DFT results

1. [Ce(C3H3O4)(OH)(H2O)6]²⁺ in aqueous solution, square antiprismatic, singlet, ligand bound by 1 carboxyl O, protonated at carboxyl O; ligand, in any protonation state: malonate: B3LYP-D4/C-PCM with no outer waters Ce–O(carboxyl) distance 2.288 Å, bond length R(Ce–OH) 2.063 Å, shortest cerium–water bond length 2.464 Å, max. cerium–water bond length r(Ce–O_w) 2.560 Å